GGA-PBEsol gives CFe2Mn in P21/c a mean separation ⟨d⟩ between manganese and its 2 closest neighbors of 1.977 angstrom and a mean separation ⟨d⟩ between iron and its 2 closest neighbors of 1.945 angstrom.